{"compound": "XeF2(ads) on surface-fluorinated monoclinic-phase HfO2(-111) with 18.3 F per 100 Å²", "system": "coverage 0.76 per nm², intact", "method": "r²SCAN+rVV10", "remark": "the surface is metastable, as it has a lower form; a bond of the surface opens", "adsorbate charge state from Bader charge analysis (net charge, electron gain negative) [e]": 0.09, "change in vacuum level on adsorption [eV]": -0.59}